First-principles data

1. hexagonal gallium telluride: r²SCAN Fröhlich effective mass for holes 0.36 m₀, Fröhlich-model mass m* of conduction electrons 0.27 m₀
2. CdZn3Se4 (P-43m): r²SCAN Fröhlich effective mass for holes 0.71 m₀, Fröhlich-model mass m* of conduction electrons 0.12 m₀
3. magnesium iron hydride (Fm-3m): r²SCAN Fröhlich effective mass for holes 10 m₀, Fröhlich-model mass m* of conduction electrons 1.0 m₀
4. MoW7Se16 (P-6m2): r²SCAN Fröhlich effective mass for holes 0.85 m₀, Fröhlich-model mass m* of conduction electrons 0.72 m₀
5. aluminum monoxycarbide (R-3m): r²SCAN Fröhlich effective mass for holes 1.5 m₀, Fröhlich-model mass m* of conduction electrons 0.32 m₀
6. rhombohedral aluminum carbide: r²SCAN Fröhlich effective mass for holes 1.7 m₀, Fröhlich-model mass m* of conduction electrons 0.41 m₀